Task: estimate the LDA (VWN) result for layered LiMoO₂ (R3̄m, No. 166).
Answer: density of states within about 0.2 eV of the Fermi level 0.241 states/eV per atom and mean Fermi velocity 6.640 10⁵ m/s